First-principles data

Task: estimate the r2SCAN+U result for VNaO$_2$ (space group #62).
Answer: energy of formation -2.20 eV/atom

Q: What does PBE give for PbAgF$_8$ (space group #12)?
A: The energy of formation is -1.28 eV/atom.

Q: What does PBEsol give for Pt$_5$Sc$_2$NpLu$_2$ (space group #63)?
A: The energy of formation is -1.00 eV/atom.

Q: What does r2SCAN give for Ru$_8$Sr$_3$Ge$_8$ (space group #21) (spin polarization neglected)?
A: The energy of formation is -0.36 eV/atom.

Task: estimate the r2SCAN result for CeBa$_2$O$_4$ (space group #74).
Answer: energy of formation -3.16 eV/atom

Task: estimate the r2SCAN result for NiCa$_8$ (space group #187).
Answer: energy of formation 0.00 eV/atom

Q: What does r2SCAN+U give for CsCoO2 (space group P21)?
A: The energy of formation is -1.35 eV/atom.

Task: estimate the r2SCAN+U result for RbYV2O6 (space group P4/mmm).
Answer: energy of formation -2.87 eV/atom

Q: What does r2SCAN give for Cr$_2$CuSe$_2$SCl (space group #156)?
A: The energy of formation is -0.83 eV/atom.

Q: What does PBE give for Ti$_2$BS (space group #164)?
A: The energy of formation is -0.88 eV/atom.

Task: estimate the r2SCAN result for Ni$_4$MnLu (space group #216).
Answer: energy of formation -0.36 eV/atom

Task: estimate the HSE06 result for LaCa$_2$F$_7$ (space group #139).
Answer: energy of formation -4.12 eV/atom

Task: estimate the r2SCAN result for BeO (space group #55).
Answer: energy of formation -2.96 eV/atom
When BeO (bromellite, P63mc) is measured, the formation enthalpy is -598.7 kJ/mol (298 K).

Task: estimate the r2SCAN result for SnGaAu$_2$ (space group #187).
Answer: energy of formation -0.14 eV/atom

Q: What does r2SCAN give for Cu$_5$Cs$_{18}$O$_6$Te$_6$ (space group #1)?
A: The energy of formation is -1.16 eV/atom.

Task: estimate the r2SCAN+rVV10 result for HgB$_2$O$_3$F$_2$ (space group #36).
Answer: energy of formation -2.24 eV/atom

Task: estimate the optB86b-vdW result for ZrTeBr$_6$ (space group #5).
Answer: energy of formation -0.89 eV/atom

Q: What does r2SCAN give for GaScF$_6$ (space group #148) (spin polarization neglected)?
A: The energy of formation is -3.59 eV/atom.

Task: estimate the r2SCAN result for NaGeVO5 (space group C2/c).
Answer: energy of formation -2.21 eV/atom

Task: estimate the r2SCAN+rVV10 result for HP-Bi$_2$O$_3$.
Answer: energy of formation -1.32 eV/atom
Experiment gives Bi2O3 (monoclinic, P21/c) a formation enthalpy of -574 kJ/mol (298 K).

Q: What does r2SCAN give for Fe10Co2P5 (space group C2/m)?
A: The energy of formation is -0.21 eV/atom.

Task: estimate the r2SCAN result for Ti$_2$CrO$_5$ (space group #15).
Answer: energy of formation -3.00 eV/atom

Q: What does r2SCAN give for AuLiF$_2$ (space group #194)?
A: The energy of formation is -1.99 eV/atom.

Q: What does r2SCAN give for CsCl-type HgCa (space group #221)?
A: The energy of formation is -0.60 eV/atom.
Measurements on HgCa (Pm-3m) find a formation enthalpy of -114 kJ/mol, or -0.589 eV/atom (298 K, Knudsen effusion mass spectrometry).